Calculated properties

VPd (space group P4/mmm) | GGA-PBEsol | density: 9.60 g/cm³ | energy above competing phases: 32 meV/atom | states at Fermi level: 0.91 per eV per atom
Na4Au3Ga (space group I4/mcm) | r²SCAN | density: 7.17 g/cm³ | energy above competing phases: 15 meV/atom | cohesive energy: 2.51 eV/atom | states at Fermi level: 0.24 per eV per atom
Sr2GaNbO6 (space group I4/m) | r²SCAN | density: 5.87 g/cm³ | energy above competing phases: -28 meV/atom | cohesive energy: 5.97 eV/atom
MgCr2Se4 (space group Fd-3m, #227) | r²SCAN | density: 4.80 g/cm³ | energy above competing phases: -17 meV/atom | cohesive energy: 3.72 eV/atom
HfTiSb (space group Pnma, #62) | r²SCAN | density: 9.55 g/cm³ | energy above competing phases: -38 meV/atom | cohesive energy: 5.12 eV/atom | states at Fermi level: 0.55 per eV per atom
RbSr(CO3)F (space group P-6m2, #187) | rev-vdW-DF2 | density: 3.59 g/cm³ | energy above competing phases: -9 meV/atom
B2 ZrIr | r²SCAN | density: 13.19 g/cm³ | energy above competing phases: 129 meV/atom | states at Fermi level: 0.86 per eV per atom
RaSr2MgSi2O8 (space group P-3m1, #164) | r²SCAN | density: 5.41 g/cm³ | energy above competing phases: -19 meV/atom | cohesive energy: 6.01 eV/atom
SrBi3O6 (space group R-3, #148) | GGA-PBEsol | density: 8.16 g/cm³ | energy above competing phases: 96 meV/atom | states at Fermi level: 0.26 per eV per atom
ZrNbO4 (space group C2/m) | r²SCAN+rVV10 | density: 4.93 g/cm³ | energy above competing phases: 134 meV/atom | cohesive energy: 7.21 eV/atom
Zr2SnGe3 (space group Pmma) | r²SCAN | density: 7.41 g/cm³ | energy above competing phases: 45 meV/atom | cohesive energy: 4.94 eV/atom | states at Fermi level: 0.27 per eV per atom
Mg6MnO8 (space group Fm-3m, #225) | r²SCAN | density: 3.73 g/cm³ | energy above competing phases: -13 meV/atom | cohesive energy: 5.24 eV/atom
NdRe2Ge2 (space group C2/m, #12) | r²SCAN | density: 11.56 g/cm³ | energy above competing phases: -3 meV/atom | states at Fermi level: 0.33 per eV per atom
Sc4Ir7Si6 (space group Im-3m, #229) | r²SCAN | density: 10.89 g/cm³ | energy above competing phases: -29 meV/atom | cohesive energy: 6.66 eV/atom | states at Fermi level: 0.37 per eV per atom
Cr(BF4)F (space group C2/c) | r²SCAN+U | density: 2.73 g/cm³ | energy above competing phases: -4 meV/atom
PbSc3N2 (space group P63/mmc, #194) | r²SCAN | density: 6.67 g/cm³ | energy above competing phases: 1 meV/atom | cohesive energy: 5.71 eV/atom | states at Fermi level: 0.22 per eV per atom
BaMn2O4 (space group Pbcn, #60) | r²SCAN | density: 5.24 g/cm³ | energy above competing phases: 3 meV/atom | cohesive energy: 5.25 eV/atom
RhTaO4 (space group I41md, #109) | r²SCAN | density: 8.58 g/cm³ | energy above competing phases: 12 meV/atom | cohesive energy: 6.28 eV/atom
LiMg3Cu8 (space group R3m, #160) | r²SCAN | density: 5.87 g/cm³ | energy above competing phases: 1 meV/atom | cohesive energy: 3.26 eV/atom | states at Fermi level: 0.30 per eV per atom
chalcopyrite CuGaSe2 | r²SCAN | density: 5.54 g/cm³ | energy above competing phases: -42 meV/atom | cohesive energy: 3.52 eV/atom; vs experimental value: density = 5.45 g/cm³ (chalcopyrite), cohesive energy = 3.456 eV per atom (mass spectrometry)
Pd3Tl2S2 (space group R-3m, #166) | r²SCAN | density: 9.23 g/cm³ | energy above competing phases: -20 meV/atom | states at Fermi level: 0.51 per eV per atom
CuBeGaSe3 (space group I-42d, #122) | r²SCAN | density: 5.19 g/cm³ | energy above competing phases: 25 meV/atom | cohesive energy: 3.69 eV/atom
Ti2Co3Pt3 (space group Pmmm) | r²SCAN | density: 13.28 g/cm³ | energy above competing phases: 6 meV/atom | cohesive energy: 5.70 eV/atom | states at Fermi level: 0.30 per eV per atom
Ta7B4C4 (space group Immm, #71) | r²SCAN | density: 13.96 g/cm³ | energy above competing phases: -16 meV/atom | cohesive energy: 8.16 eV/atom | states at Fermi level: 0.17 per eV per atom